At the OFR2 level, Y2TeS in R3m shows a volume of 24 Å3/atom.